[r²SCAN+SOC] TaC (space group F-43m), (110) surface, 3.4 Å film (remark: doubtful: it includes the strain energy of another functional's geometry): surface energy per unit area = 2.5 J m-2; vs observed: TaC (phase not stated): mean surface energy = 1.29 J/m² (1373 K)
[DFT (PBE)] monoclinic In3As2Sb (space group Pm, #6), Si-on-In substitution (site 3 of 6), 1/12 substitution: unit-cell parameter a = 7.736 Å, unit cell dimension b = 4.472 Å, length of lattice vector c = 10.86 Å, ⟨dNN⟩ (dopant site, 4-fold coordination) = 2.536 Å, relative variation of the volume per atom = -1.594 %
[DFT (PBE)] tetragonal Ni3Pd (space group P4/mmm, #123): unit-cell parameter a = 2.618 Å, length of lattice vector c = 14.13 Å
[LAK] (11-20)-oriented trigonal GaCaGeH surface (space group P3m1, #156), 6.2 Å thick layer: electron affinity χ = 3.7 eV
[r2SCAN meta-GGA] HfTiSe4 (space group P-3m1), neutral Ti-on-Hf antisite, 24-atom cell: density of states within about 0.4 eV of the Fermi energy = 0.188 states/eV per atom
[PET-OMat-S+D3(BJ) (machine-learned potential)] GaAlAs2 (space group Cm), neutral As-on-Al antisite (site 1 of 2), under -0.8% of biaxial strain in the (100) plane ({0001} on the underlying hexagonal axes), 32-atom cell, from the pure elements: ΔEf = 2.2 eV
[DFT (PBE)] (100)-oriented ferroelectric orthorhombic zirconia surface, 10.6 Å thick layer: average nearest-neighbor distance = 2.018 Å, z_max − z_min of the slab's atomic positions = 10.24 Å, closest atom–atom distance = 1.976 Å
[r2SCAN meta-GGA] RhCu2Ni (space group Pmm2): density of states within about 0.4 eV of the Fermi energy = 1.026 states/eV per atom